First-principles data

Q: What does HSE06 give for Ca3 Hf1 N6 Zr2(100) surface (C2/m, monoclinic) (14.1 Å slab)?
A: The electron affinity is 2.26 eV.

Task: estimate the MGGAC result for a 2D sheet of As1 O3 Sb1.
Answer: electron affinity 1.69 eV

Task: estimate the LAK result for the (010) surface of Sn6S2SeTe3 (C2/m) (12.9 Å film).
Answer: electron affinity 3.59 eV

Task: estimate the LDA result for K2 Rb1 Sb3 Sn1(010) surface (Cm, monoclinic) (8.6 Å slab).
Answer: electron affinity 3.13 eV

Task: estimate the HSE06 result for F6 Ge1 K2 Mn1(10-10) surface (R-3, rhombohedral) (5.2 Å slab).
Answer: electron affinity 1.04 eV

Q: What does r²SCAN+D3(BJ)-ATM give for O4 Sr5(001) surface (I4/m, tetragonal) (10.4 Å slab)?
A: The electron affinity is 1.83 eV.

Q: What does LAK give for low-cristobalite aluminium phosphate(110) surface (5.1 Å slab)?
A: The electron affinity is 2.30 eV.

Q: What does HSE06 give for Cl1 Nd1 Te1(001) surface (P4/nmm, tetragonal) (8.0 Å slab)?
A: The electron affinity is 4.62 eV.

Task: estimate the HSE06 result for Br1 I1 Li2(110) surface (I-42d, tetragonal) (4.3 Å slab).
Answer: electron affinity 1.79 eV

Task: estimate the SOGGA result for Al3 As2 In2 P3(010) surface (Cm, monoclinic) (8.1 Å slab).
Answer: electron affinity 4.13 eV

Q: What does HSE06 give for Al2 Cs2 O7 Sb2(10-11) surface (P-3m1, trigonal) (8.7 Å slab)?
A: The electron affinity is 2.04 eV.

Q: What does HSE06 give for Cd1 Hg1 Te2(100) surface (Pnma, orthorhombic) (11.6 Å slab)?
A: The electron affinity is 4.02 eV.